DFT results

WAsO$_5$ (Pnma)
functional: GGA-PBEsol
density: 5.266 g/cm³
mean distance to the nearest neighbour: 1.754 Å
lattice constant a: 11.40 Å
lattice constant b: 5.567 Å
lattice constant c: 6.735 Å
mean distance from the As site to its 4 nearest neighbours: 1.711 Å

lithium thiophosphate (I$\bar{4}$2m), +1.5% biaxial strain in the (110) plane, other dimensions held
functional: PBE+D3(BJ)
remark: doubtful
hole mass (harmonic mean over directions): 1.551 m_e